{"compound": "Ge(100)-(2×1) slab fully Cl-capped at the dimers, one Cl per dimer atom", "system": "etch step (*Ge)2(*GeCl)GeCl + Br(g) → (*Ge)2GeBrCl + *GeCl• (Br• breaking the Ge-Ge dimer bond), A = 1.28 nm² per surface cell", "method": "r2SCAN+rVV10", "d_Ge-Br (new bond, product) [angstrom]": 2.35}
{"compound": "intermediate minimum along the reaction coordinate for Si–O scission by H3PO4 in the water-solvated SiO2 model cluster Si(OH)3-OSi(OH)3", "system": "6 further explicit waters, etchant at 1 mol/L, associative path; at this point: adduct", "method": "ωB97M-V/SMD//B3LYP-D4", "Si-O Wiberg bond order (bond to the leaving group)": 0.66, "charge of the central Si in Knizia's intrinsic atomic orbital scheme [e]": 1.87, "IAO charge on the leaving O [e]": -1.02}
{"compound": "In-Ga-O in the amorphous phase (In:Ga at. ratio 2:1)", "system": "O atom (bonded to 2 In and 1 Ga; 3.24 Å from the defect) at an O vacancy (charge +2; the missing O was bonded to 2 In and 1 Ga; nearest metals In at 2.0 Å, In at 2.1 Å, Ga at 2.4 Å, In at 2.9 Å and Ga at 3.4 Å)", "method": "r2SCAN meta-GGA", "remark": "such values missed their lab check; a learned potential made the glass; includes a lasting rearrangement of the glass", "¹⁷O quadrupole coupling C_Q (eQV_zz/h) [MHz]": 5.20, "EFG tensor asymmetry": 0.43}
{"compound": "ScCp3 adsorbed on Al/Sc-terminated Al3Sc(111) precovered with 6.9 CH3 per nm²", "system": "lateral cell area: 2.03 nm²", "method": "r2SCAN+rVV10//rev-vdW-DF2", "remark": "the same calculation in rev-vdW-DF2 missed its lab check on clean surfaces; it binds differently on the clean surface", "shift in adsorption energy vs. the clean surface (positive if weaker) [eV]": 0.85}
{"compound": "hexagonal Ru", "space_group": "#194", "system": "decohesion at a (0001) layer of cobalt atoms substituting for ruthenium, cobalt sheet concentration 5.26/nm², equivalent to 1 in every 3 primitive planar cells, neutral supercell, split at an interlayer distance of 2.13 Å and then relaxed, Co on the exposed face", "method": "r2SCAN meta-GGA", "workfunction (of the face with Co) [eV]": 4.84}
{"compound": "α-Al2O3", "system": "pair made of a vacancy on the oxygen sublattice and a nitrogen atom occupying an oxygen lattice site, net magnetization 0 μB (q = +3), 1 μB (q = +2), metastable geometry for q = +3", "method": "r2SCAN meta-GGA", "remark": "one charge would lose its carrier to a band; from an extrapolated curve; such values missed their lab check", "structural relaxation energy of the q = +3 state from the atomic positions of the q = +2 state [eV]": 1.44}
{"compound": "hexagonal ZrB2", "space_group": "#191", "system": "Sn in solid solution, element-rich limits at μ_i = μ_i(pure element) or where a vacancy formation energy reaches zero, other compounds neglected", "method": "PBEsol on r2SCAN geometries", "remark": "not checked against measurements; may not be converged with the cell's size; this route is in doubt", "Zr-rich equilibrium activation enthalpy of interstitial diffusion, with its most stable site as the zero of energy [eV]": 10.51, "B-rich equilibrium activation enthalpy of interstitial diffusion, with its most stable site as the zero of energy [eV]": 12.43}
{"compound": "abstraction reaction WBr5 + SiCl3 → WBr4 + SiBrCl3 in the gas phase", "method": "CCSD(T)//ωB97X-D3(BJ)", "remark": "the same calculation in ωB97M-V missed its lab check on transition metals' reaction enthalpies; strong spin-orbit coupling is left out", "Δ_rH(298 K) [kJ/mol]": -198.7}
{"compound": "fluorinated (-111) surface of monoclinic HfO2 with 18.3 F atoms per nm²", "system": "surface Hf atom (bonded to 4 F and 4 O; 2.2 Å below the adsorbate-free surface's top heavy atom; one of 2 alike) beside intact adsorbed acetone, surface coverage 0.76 nm⁻²", "method": "r2SCAN+rVV10", "remark": "the surface is metastable, as it has a lower form; a bond of the surface opens", "smallest bonded Hf–F distance [angstrom]": 1.91, "Hf-F bond length (max) [angstrom]": 2.25, "smallest bonded Hf–O distance [angstrom]": 2.08, "Hf-O bond length (max) [angstrom]": 2.40}
{"compound": "bilayer of GaSe-type GaInS2 (S-Ga-In-S from the bottom) on HfSe2 in AbC BaaB stacking", "system": "bottom-up stacking notation, uppercase anions, strained into a commensurate 1×1 cell", "method": "HSE06 on r2SCAN+rVV10 geometries", "remark": "not checked against measurements", "absolute Γ-point VBM position (referenced to the vacuum above) [eV]": -6.479, "layer 1 contribution to the VBM (layers counted from the bottom) [%]": 100, "layer 2 contribution to the VBM (layers counted from the bottom) [%]": 0.00, "E_CBM at M w.r.t. the vacuum above the top surface [eV]": -5.281, "fraction of the CBM state localized on layer 1 from the bottom [%]": 100, "fraction of the CBM state localized on layer 2 from the bottom [%]": 0.00}
{"compound": "amorphous InGaZnO4 (quenching rate = 3 K/ps) with one O atom replaced by Cl", "system": "3-fold O site, pre-defect bonds to Ga of 1.89/1.89/1.92 Å", "method": "HSE06 (relaxed in HSE06)", "remark": "a learned potential made the glass; not checked against measurements; one site in one model; includes a lasting rearrangement of the glass", "Fermi level, counted upwards from the conduction band minimum, at which the ion takes two electrons and parts into a neutral O vacancy and a distant ion (charge +1) [eV]": 0.84}
{"compound": "(Gd + F)-doped rutile TiO2 (16-f.u. cell, 1 Ti replaced with Gd, 1 O replaced with F)", "system": "energetically preferred among the configurations studied, no residual stress, space group No. 8 (Cm), a ≤ b (ideal rutile host axes), monodomain at 0 K with strain held fixed", "method": "DFT-LDA", "remark": "the same calculation in r2SCAN+rVV10 missed its lab check; the rutile cell can't hold a distortion that may lower it; the cell is polar, so this may be a frozen ferroelectric's response; undoped rutile TiO2 comes out much too soft", "orientationally averaged static dielectric constant": 146, "static dielectric constant along a": 105, "static relative permittivity along the b axis": 108, "zero-frequency relative permittivity for E ∥ c": 227}
{"compound": "a-InGaZnO (In:Ga:Zn = 1:3:6)", "system": "O atom (bonded to 1 Ga and 2 Zn; 2.60 Å from the defect) at an O vacancy holding one H (charge -1; as H on metal; the missing O was bonded to 2 Ga and 2 Zn; nearest metals Zn at 1.8 Å, Zn at 2.2 Å, Ga at 2.7 Å, Ga at 3.1 Å and Ga at 3.4 Å)", "method": "r2SCAN meta-GGA", "remark": "such values missed their lab check; a learned potential made the glass; it may ionize in a larger cell; metals trap two of the electrons, and in HSE06 such forms are almost never as stable as charge +1", "¹⁷O quadrupole coupling C_Q (eQV_zz/h) [MHz]": 4.32, "EFG tensor asymmetry": 0.77}
{"compound": "rutile TiO2 with 2 Ti replaced by Zn and 4 by Ta in a supercell of 12 formula units", "system": "lowest arrangement found, stress-free, space group Cmmm, the ideal rutile cell's axes a ≤ b", "method": "PBEsol on r2SCAN+rVV10 geometries", "remark": "not checked against measurements", "mean Zn Born charge Z* parallel to a [e]": 2.49, "average Born dynamical charge of Zn along b [e]": 2.49, "average Born effective charge of Zn along the c axis [e]": 2.87, "mean O Born charge Z* parallel to a [e]": -2.98, "average Born dynamical charge of O along b [e]": -2.98, "average Born effective charge of O along the c axis [e]": -3.25}
{"compound": "dissociation of adsorbed CH3CH2I into adsorbed CH2CH2I and H on CH2CHCH2-precovered Rh(111) (3.0 CH2CHCH2 per nm²)", "system": "lateral cell area: 1.01 nm²", "method": "optB88-vdW//rev-vdW-DF2", "remark": "not checked against measurements; the layer rearranges into a higher form than its reference, and a lower one may exist; an adsorbed state may be short-lived", "reaction energy for separately adsorbed reactants and products [eV]": 0.45}
{"compound": "an extra Cl atom in amorphous Ta50Si20N30", "system": "in one cell, at the most stable site, with nearby atoms Ta 2.46, Ta 2.50, Ta 2.51, Ta 2.57 Å away, without zero-point energy", "method": "PBEsol on rescaled r2SCAN geometries", "remark": "not checked against measurements; the glass itself settled at a site, which makes this unsure; a learned potential made the glass", "solution energy E_s per dissolved atom at the energetically preferred site, from Cl2 gas [eV]": -0.47}
{"compound": "SiO2 on Si0.75Ge0.25(001) strained to Si", "system": "Si atom (bonded to 1 O at 1.64 Å, 2 Si at 2.33 to 2.35 Å and 1 Ge at 2.39 Å; bonded to the added O; 1.0 Å into the Si0.75Ge0.25 from the interface) at a Si dangling bond (backed by two Si and one Ge, a model of the Pb1 centre) with added OH (charge 0; 0.2 Å into the amorphous SiO2 from the interface) in a stack", "method": "HSE06 hybrid DFT", "remark": "one small model of the interface; the alloy is an ordered stand-in", "q_IAO(Si) in the ground state [e]": 0.50}
{"compound": "Ge-doped tetragonal Hf0.25Zr0.75O2 (P42/nmc) with 3.12% of the cation sites substituted", "system": "no applied stress, one SQS realization with cell contents Zr24Hf7GeO64", "method": "r2SCAN+rVV10", "mean bond length at O sites [angstrom]": 2.126}
{"compound": "cubic AlIn3As4", "space_group": "#215", "system": "iridium atom occupying an aluminum lattice site, ordered alloy", "method": "r2SCAN+rVV10", "Bader charge of the Ir atom in charge state +2 [e]": -0.21, "Bader charge of the Ir atom in charge state +1 [e]": -0.22}
{"compound": "Al(CH3)ClF adsorbed on the ZrAl3(110) surface, D0₂₃ structure, Al-terminated", "method": "detailed balance with unit sticking on r2SCAN+rVV10//rev-vdW-DF2", "remark": "the same calculation in rev-vdW-DF2 missed its lab check on binding energies", "log10(k_des/s⁻¹) at 200 °C": -5.1, "log10(k_des/s⁻¹) at 300 °C": -1.2, "log10(k_des/s⁻¹) at 400 °C": 1.5}
{"compound": "Ir(111), with a quarter layer of O in fcc hollows (2×2)", "system": "Si atom (bonded to 2 H and 2 N) of intact adsorbed SiH2(NMe2)2, coverage 0.98 per nm²", "method": "PBEsol ΔSCF on r2SCAN+rVV10 geometries", "remark": "its lab check passed, but had no case like this; at best metastable, as a reacted form is lower", "Si 2p3/2 core-level binding energy (CLBE, Fermi-level reference, aligned to one measured peak) [eV]": 100.83}
{"compound": "HBr-induced splitting of GaCl2(H2O)-AsH2 (GaAs model cluster) at its Ga–As bond under aqueous conditions", "system": "3 extra explicit H2O, [preassociated etchant] = 1 M, via initial coordination of the entering group to the metal", "method": "LC-ωPBE-D3(BJ)/SMD//B3LYP-D4", "remark": "this method missed its lab check; the metal has fewer neighbors than in many solids, so may react far more easily than its film; the metal may hold too few waters; ωB97M-V's barriers on metals are below measured ones", "ΔG‡ at 25 °C (maximum rise in G from the reactants or any prior minimum) [kJ/mol]": 38.4, "log₁₀(k_TST/s⁻¹) per bond (25 °C, [preassociated etchant] = 1 M)": 6.1}
{"compound": "GaN", "system": "pair made of lithium in an interstitial position and a calcium atom occupying a gallium lattice site, most favourable atomic arrangement for each defect charge", "method": "DD-r2SCAN", "remark": "not checked against measurements", "transition level ε(1+/0) measured from the VBM [eV]": 0.60, "shift per unit pressure of the (+1/0) defect level measured from the valence band edge, E_T − E_V [meV/GPa]": 7, "pressure coefficient of E_C − ε(+1/0) [meV/GPa]": 31}
{"compound": "B3 (zinc blende) ZnO containing 4.17 at.% substitutional Li (cation-site basis) and 2.08% compensating V_O (O-site basis)", "system": "no applied stress, one SQS realization with cell contents Zn46Li2O47", "method": "HSE06 on r2SCAN+rVV10 geometries", "remark": "not checked against measurements", "E_VBM − E_VBM(wurtzite), aligned at the anions [eV]": 0.00, "lowest unoccupied level relative to that of the wurtzite phase, aligned at the anions [eV]": -0.10}